| formula | space group | method | density of electronic states g(E) within roughly 0.2 eV on either side of the Fermi level [states/eV per atom] |
|---|---|---|---|
| MgYZn$_2$Ga | I-4m2, no. 119 | HSEsol | 0.385 |
| AlNb$_4$ | C2/m, no. 12 | r2SCAN+SOC | 1.007 |